{"formula": "β-Si3N4(0001) covered with NH2 (6.0 nm⁻²) and NH (6.0 nm⁻²)", "case": "band of the wag of NH2 bonded to two Si (one mode per cell) at the reacting site before the step N-MoF5* + N2H4 → N-MoF4(NHNH2)* + HF (earlier: MoF6 binds at N-H and loses F as HF; one surface proton had also moved), 1.5 nm² cell", "xc": "r²SCAN+rVV10", "remark": "such values missed their lab check in r2SCAN+rVV10", "harmonic wavenumber [cm-1]": 1259, "harmonic wavenumber after deuteration (H → D) [cm-1]": 972}
{"formula": "(101) surface of α-cristobalite SiO2 with 4.9 Q³ silanols/nm²", "case": "band of the symmetric Mo-Cl stretch of Cl bonded to Mo (one mode per cell) at the reacting site before the step O-MoCl4* + H2O → O-MoCl3(OH)* + HCl (earlier: MoCl5 binds at O-H and loses Cl as HCl), 1.6 nm² cell", "xc": "rev-vdW-DF2", "remark": "such values missed their lab check in r2SCAN+rVV10; less sure, as it couples to atoms that were held", "harmonic wavenumber [cm-1]": 391}
{"formula": "hydroxylated m-HfO2(-111) (2.3 terminal OH and 2.3 μ-OH per nm²)", "case": "band of the bend of OH bonded to two Hf (the lower in wavenumber of 2 such; one mode per cell) at the reacting site before the step O-H* + SiMe2(NMe2)2 → O-SiMe2(NMe2)* + HNMe2, 1.3 nm² cell", "xc": "GGA-PBEsol", "remark": "such values missed their lab check in r2SCAN+rVV10", "harmonic wavenumber [cm-1]": 1022}
{"formula": "H-capped (001) face of silicon with 2×1 periodicity", "case": "band of the Ge-H stretch of GeH bonded to three Si (one mode per cell) at the reacting site before the step BH3(g) + H* → BH2* + H2(g) (at a surface Ge atom next to Si), 2.4 nm² cell", "xc": "rev-vdW-DF2", "harmonic wavenumber [cm-1]": 1983}
{"formula": "alpha-Al2O3", "case": "H_i–La_Al pair, charge -1, C1 symmetry, local vibrational mode: the 3rd highest of 3", "xc": "PBEsol at r²SCAN's lattice", "harmonic vibrational frequency (80-site supercell, single k-point) [cm-1]": 1159}
{"formula": "Ge(100)-(2×1), with one OH and one H on each dimer, and every OH on the same side of the row", "case": "band of the bend of OH bonded to Ge (2 modes per cell) at the reacting site after the step O-H* + MoO2Cl2 → O-MoO2Cl* + HCl, 1.3 nm² cell", "xc": "GGA-PBEsol", "remark": "the product may have lower forms", "intensity-weighted mean harmonic frequency [cm-1]": 882}
{"formula": "4H-SiC", "sg": "P63mc", "case": "S on C's site next to interstitial O, 4H polytype, charge 0, Cs symmetry, local vibrational mode: the highest of 2", "xc": "RPBE at r²SCAN's lattice", "remark": "the structure may be metastable in r2SCAN; may lie within the host's longitudinal optical band", "harmonic wavenumber [cm-1]": 977}
{"formula": "gaseous NiHCl⁻", "case": "doublet, anion of: chlorohydridonickel", "xc": "ωB97X-D3(BJ)", "ω_1 (harmonic, 4 modes in ascending order) [cm-1]": 321, "ω_2 (harmonic, 4 modes in ascending order) [cm-1]": 450, "ω_3 (harmonic, 4 modes in ascending order) [cm-1]": 450, "ω_4 (harmonic, 4 modes in ascending order) [cm-1]": 1720}
{"formula": "(10-10) face of AlN whose topmost Al atoms each carry one NH2 and whose topmost N atoms each carry one H", "case": "band of the bend of NH bonded to Al and Si (mixed with the Al-N stretch of NH bonded to Al and Si; symmetric Si-C stretch of CH3 bonded to Si; the lower in wavenumber of 2 such; one mode per cell) at the reacting site after the step N-H* + SiMe3(NMe2) → N-SiMe3* + HNMe2, 0.9 nm² cell", "xc": "r²SCAN+rVV10", "remark": "the product may have lower forms; less sure, as it couples to atoms that were held", "harmonic wavenumber [cm-1]": 555}
{"formula": "wurtzite GaN", "sg": "P63mc", "case": "H_i–Sn_Ga pair, charge 0, Cs symmetry, local vibrational mode: the 3rd highest of 3", "xc": "RPBE at r²SCAN's lattice", "harmonic vibrational frequency (72-site supercell, single k-point) [cm-1]": 1154}
{"formula": "gaseous PdO2⁻", "case": "doublet, anion of: palladium dioxide", "xc": "ωB97X-D3(BJ)", "remark": "a ground state's spin is unsure", "ω_1 (harmonic, 4 modes in ascending order) [cm-1]": 118, "ω_2 (harmonic, 4 modes in ascending order) [cm-1]": 151, "ω_3 (harmonic, 4 modes in ascending order) [cm-1]": 499, "ω_4 (harmonic, 4 modes in ascending order) [cm-1]": 715}
{"formula": "Si0.5Ge0.5(100)-(2×1), with one H on each dimer atom", "case": "band of the Ge-H stretch of GeH bonded to three Si (mixed with the Ge-H stretch of GeH bonded to Ge and two Si; one mode per cell), 1.2 nm² cell", "xc": "r²SCAN+rVV10", "remark": "one random arrangement of the alloy", "harmonic wavenumber [cm-1]": 2067, "anharmonic vibrational frequency in the Morse approximation [cm-1]": 1985, "harmonic wavenumber after deuteration (H → D) [cm-1]": 1472}
{"formula": "molybdenite (MoS2)", "sg": "P63/mmc", "case": "Nb_Mo–N_S pair, 2H polytype, at the measured lattice, charge 0, Cs symmetry, local vibrational mode: the highest of 4", "xc": "GGA-PBEsol", "harmonic wavenumber [cm-1]": 598}